Computed values

Q: What does AM05 give for Ta<sub>2</sub>LuYO<sub>8</sub> (space group C2) (remark: doubtful: it includes the strain energy of another functional's geometry)?
A: The YTaO<sub>4</sub>–LuTaO<sub>4</sub> mixing energy (C2/c endmembers as reference) is 0.920 meV/atom.